Simulation summary

cubic Co3HfB (space group Pm-3m) was studied in PBEsol, where its lowest optical phonon at the zone centre (negative if imaginary) equals 126.4 cm⁻¹.

Ba4Cu2AsP (space group P2/m) was studied in PBEsol, where its lowest optical phonon at the zone centre (negative if imaginary) equals 20.57 cm⁻¹.

Within rVV10, rhombohedral PbLu2I2 (space group R-3m) (-2.25% (0001) biaxial strain, out-of-plane dimension fixed) is found to have a lowest optical phonon at the zone centre (negative if imaginary) of 56.56 cm⁻¹.

cubic ordered Ta0.5Nb0.5 (space group Fd-3m) was studied in PBEsol, where its lowest optical phonon at the zone centre (negative if imaginary) equals 145.6 cm⁻¹.

Within PET-OMat-S (machine-learned potential), Sc2PN (space group P4/mmm) is found to have a lowest optical phonon at the zone centre (negative if imaginary) of -221.5 cm⁻¹.

Within HSE06, monoclinic Pt2ZnSi2 (space group C2/m) is found to have a lowest optical phonon at the zone centre (negative if imaginary) of 63.24 cm⁻¹.

rhombohedral PdCoGe4 (space group R-3m) (under biaxial strain of -2% in the (0001) plane) was studied in PBEsol, where its lowest optical phonon at the zone centre (negative if imaginary) equals 63.40 cm⁻¹.

Within SevenNet-l3i5 (machine-learned potential), Sc2O2Se (space group P-3m1) (-1% uniaxial strain along [0001]) is found to have a lowest optical phonon at the zone centre (negative if imaginary) of 117.8 cm⁻¹.

Within r2SCAN, Pb3Se2Te (space group Imm2) (on the lattice of Hg3Se2Te) is found to have a lowest optical phonon at the zone centre (negative if imaginary) of 23.88 cm⁻¹.

NbPd2 (space group Immm) (-3% biaxial strain in the (100) plane) was studied in PBEsol, where its lowest optical phonon at the zone centre (negative if imaginary) equals 148.6 cm⁻¹.

Mg3STe2 (space group P-3m1) (-1% biaxial strain in the (10-10) plane) was studied in PET-OMAD-S+D3(BJ) (machine-learned potential), where its lowest optical phonon at the zone centre (negative if imaginary) equals 77.40 cm⁻¹.

Within PBEsol, rhombohedral copper indium disulfide (space group R3m) is found to have a lowest optical phonon at the zone centre (negative if imaginary) of 43.45 cm⁻¹, a mean lattice thermal conductivity at 300 K of 5.008 W/(m K), a lattice thermal conductivity across the c axis at 300 K of 6.073 W/(m K) and a mean lattice thermal conductivity at 300 K with a single isotope of each element of 5.038 W/(m K). In the lab, CuInS2 (chalcopyrite, I-42d) shows a thermal conductivity of 0.037 W/(cm K), or 3.7 W/(m K).

tetragonal Ag4Ni4Ge (space group I4/mmm) was studied in PBEsol, where its lowest optical phonon at the zone centre (negative if imaginary) equals 67.28 cm⁻¹.

rhombohedral Cu5Pt3 (space group R-3m) was studied in PET-OMAD-S (machine-learned potential), where its lowest optical phonon at the zone centre (negative if imaginary) equals 67.02 cm⁻¹.

Within PET-OMAD-S (machine-learned potential), monoclinic SrP4 (space group P21/c) is found to have a lowest optical phonon at the zone centre (negative if imaginary) of 39.96 cm⁻¹.

monoclinic Ge6S2SeTe3 (space group C2/m) was studied in PET-MAD-S 1.6 (machine-learned potential), where its lowest optical phonon at the zone centre (negative if imaginary) equals -134.4 cm⁻¹.